DFT results

monoclinic Ni2BaAs2 in C2/m, #12, (001) face, 11.9 Å film | GGA-PBE | surface energy 0.59 J/m²
rhombohedral Ga4InSb5 in R3m, #160, (11-20) face, 4.5 Å film | GGA-PBE | surface energy 0.33 J/m²
zinc blende GaN in F-43m, #216, (110) face, 11.1 Å film | SevenNet-l3i5 (machine-learned potential) | surface energy 1.66 J/m²
trigonal Al6Cu2NiCo in P3m1, #156, (11-20) face, 4.0 Å film | r²SCAN (remark: doubtful: it includes the strain energy of another functional's geometry) | surface energy 1.69 J/m²
orthorhombic TaWSi4 in Cmmm, #65, (100) face, 6.9 Å film | GGA-PBE | surface energy 2.23 J/m²
orthorhombic TiSi in Cmmm, #65, (010) face, 10.3 Å film | GGA-PBEsol | surface energy 1.40 J/m²
GeSb2Se2Te2 in R-3m, (10-11) surface, 7.1 Å film | LDA | surface energy 0.40 J/m²
cubic ThB12 in Fm-3m, #225, (001) face, 3.8 Å film | SevenNet-0 (machine-learned potential) | surface energy 2.60 J/m²
hexagonal SnNaP in P63mc, #186, (11-20) face, 3.8 Å film | GGA-PBE (remark: doubtful: it includes the strain energy of another functional's geometry) | surface energy 0.47 J/m²
MnP-type PtGe in Pnma, #62, (100) face, 5.7 Å film | PET-MAD-S 1.6 (machine-learned potential) | surface energy 1.29 J/m²
orthorhombic NiCoGeSi in Pmc21, #26, (010) face, 11.6 Å film | GGA-PBEsol | surface energy 2.22 J/m²
NaCl-type HfC, (001) face, 11.5 Å film | GGA-PBE (remark: doubtful: it includes the strain energy of another functional's geometry) | surface energy 1.75 J/m² [observed: HfC (phase not stated): mean surface energy = 2.13 J/m² (1723 K, multiphase equilibrium)]
orthorhombic PtIrGeSi in Pmn21, #31, (100) face, 5.4 Å film | GGA-PBEsol | surface energy 1.88 J/m²
rhombohedral Zn2Cd2SeTe3 in R3m, #160, (11-20) face, 11.1 Å film | Stillinger-Weber (force field) | surface energy 0.68 J/m²
TaNbC2 in P-6m2, (11-20) surface, 5.6 Å film | r²SCAN | surface energy 2.24 J/m²
tetragonal FeMnV2 in P4/mmm, #123, (110) face, 4.0 Å film | GGA-PBE (remark: doubtful: it includes the strain energy of another functional's geometry) | surface energy 2.65 J/m²
tetragonal Ga3Al2P5 in I-4m2, #119, (100) face, 7.8 Å film | LDA (remark: doubtful: it includes the strain energy of another functional's geometry) | surface energy 1.02 J/m²
hexagonal Ba3NBi in P63/mmc, #194, (10-10) face, 6.7 Å film | PET-MAD-S 1.6 (machine-learned potential) | surface energy 0.42 J/m²
cubic Mo in Im-3m, #229, (001) face, 4.7 Å film | LDA (remark: doubtful: it includes the strain energy of another functional's geometry) | surface energy 4.09 J/m² [observed: Mo (Im-3m): mean surface energy = 1.96 J/m² (at melting point)]
tetragonal CoRuSi2 in P4/mmm, #123, (110) face, 4.1 Å film | GGA-PBE | surface energy 1.37 J/m²
cubic Na2S, (111) face, 11.3 Å film | GGA-PBE (remark: doubtful: it includes the strain energy of another functional's geometry) | surface energy 0.24 J/m²
monoclinic Al6NbTa in C2/m, #12, (010) face, 5.7 Å film | PET-OMat-S (machine-learned potential) | surface energy 1.94 J/m²
TiAl in C2/m, (010) surface, 10.2 Å film | GGA-PBEsol | surface energy 2.03 J/m²
monoclinic GeSiO4 in P21/c, #14, (010) face, 8.7 Å film | r2SCAN+D3(BJ)-ATM | surface energy 1.41 J/m²